DFT results

CeY3Ag8In4 (space group Pm-3m) / PET-OMat-S (machine-learned potential) / formation energy -0.36 eV/atom
BiInRb₂Br₄Cl₂ (space group P1) / PET-MAD-S 1.6 (machine-learned potential) / formation energy -1.49 eV/atom
Au₂YMg₂ (space group I4/mmm) / GGA-PBEsol / formation energy -0.62 eV/atom
PdMg₅ (space group P4/mmm) / SG4 (remark: doubtful: it includes the strain energy of another functional's geometry) / formation energy -0.23 eV/atom
Y2Sc2CSb2 (space group I4/mmm) / PET-MAD-S 1.6 (machine-learned potential) / formation energy -1.14 eV/atom
Ga₄AlZn₃ (space group R3̄m) / r²SCAN / formation energy 0.10 eV/atom
BiCaTeSeBr (space group C2/m) / r²SCAN+D3(BJ) (remark: doubtful: it includes the strain energy of another functional's geometry) / formation energy -1.30 eV/atom
La₅NO₂Se₄ (space group C2/m) / r²SCAN / formation energy -2.74 eV/atom
ordered PdPtSi₀.₂₅Ge₀.₇₅ (space group I4mm) / GGA-PBEsol / formation energy -0.53 eV/atom
AuAsS₄ (space group P1̄) / HSE06+D3(BJ) / formation energy -0.04 eV/atom
HfTe₂Cl₂ (space group C2/m) / r²SCAN+D3(BJ) / formation energy -1.29 eV/atom
InHg₂CsSe₄ (space group I222) / GGA-PBEsol / formation energy -0.55 eV/atom
Sr₂Sb₂O₇ (strontium pyroantimonate) (space group Cmc2₁) / r²SCAN / formation energy -2.28 eV/atom
MoW₂Ta₂ (space group R3̄m) / MACE-MPA-0 (machine-learned potential) / formation energy -0.09 eV/atom
Nb₂Ta₂C₃ (space group R3̄m) / HSE (remark: doubtful: it includes the strain energy of another functional's geometry) / formation energy -0.71 eV/atom
Zr₂MnIn₂S₆ (space group C2/m) / HSE (remark: not the ground state) / formation energy -1.25 eV/atom
BiGaIr₂Nb₂ (space group I4̄2d) / GGA-PBEsol / formation energy -0.35 eV/atom
ordered GaP₀.₅As₀.₅ (space group R3̄m) / HSE (remark: doubtful: it includes the strain energy of another functional's geometry) / formation energy -0.32 eV/atom
Sc₂MgSi₂ (space group P4/mbm) / PET-OMat-S (machine-learned potential) / formation energy -0.66 eV/atom
Fe₄AsPO₁₁ (space group P1) / r²SCAN (remark: not the ground state) / formation energy -1.72 eV/atom
Hf2TaS5Te (space group Cm), sheet, 1 layer / r²SCAN+D3(BJ)+SOC (remark: doubtful: it includes the strain energy of another functional's geometry) / formation energy -1.41 eV/atom
IrCu (space group C2/m) / r²SCAN+SOC (remark: doubtful: it includes the strain energy of another functional's geometry) / formation energy 0.14 eV/atom
PbCsCl₂Br (space group P4/mbm) / HSE / formation energy -1.57 eV/atom
ordered LuAl₀.₂₅Ga₀.₇₅C (space group Cm) / r²SCAN / formation energy -0.55 eV/atom
Ti3NbCo4Si4 (space group Pm) / HSE / formation energy -0.17 eV/atom
ordered Sc₂Se₂Te₀.₅S₀.₅ (space group C2/m) / r²SCAN+rVV10 / formation energy -1.83 eV/atom
BiBaLiI₆ (space group P312) / GGA-PBEsol / formation energy -1.24 eV/atom
BiSc₂Se (space group R3̄m) / r²SCAN+D3(BJ) (remark: doubtful: it includes the strain energy of another functional's geometry) / formation energy -1.34 eV/atom
WZrN₂ (space group P6̄) / HSE (remark: doubtful: it includes the strain energy of another functional's geometry) / formation energy -1.07 eV/atom
ordered YCu₄Al₁.₅Ga₀.₅ (space group P4̄m2) / LDA (remark: doubtful: it includes the strain energy of another functional's geometry) / formation energy -0.35 eV/atom
Al₂NiSr (space group R3̄m) / HSE (remark: doubtful: it includes the strain energy of another functional's geometry) / formation energy -0.36 eV/atom
MgLa2Y (space group C2/m) / HSE (remark: doubtful: it includes the strain energy of another functional's geometry) / formation energy -0.06 eV/atom